| Crystal | Space group | Functional | Result |
|---|---|---|---|
| CaHg3Cl8 | Cm | r²SCAN+rVV10 | average atomic basin volume of calcium from Bader analysis 13.2 Å^3; average atomic basin volume of mercury from Bader analysis 21.7 Å^3; average atomic basin volume of chlorine from Bader analysis 31.0 Å^3 |
| V2MoGe6 | C222 | r²SCAN | average atomic basin volume of vanadium from Bader analysis 10.7 Å^3; average atomic basin volume of molybdenum from Bader analysis 15.3 Å^3; average atomic basin volume of germanium from Bader analysis 16.0 Å^3 |
| Ba2CaAg | Cmcm | r²SCAN | average atomic basin volume of barium from Bader analysis 41.6 Å^3; average atomic basin volume of calcium from Bader analysis 42.3 Å^3; average atomic basin volume of silver from Bader analysis 53.5 Å^3 |
| C12H14N4S2 | P-1 | r²SCAN+rVV10 | average atomic basin volume of carbon from Bader analysis 9.1 Å^3; average atomic basin volume of hydrogen from Bader analysis 6.4 Å^3; average atomic basin volume of nitrogen from Bader analysis 15.5 Å^3; average atomic basin volume of sulfur from Bader analysis 24.9 Å^3 |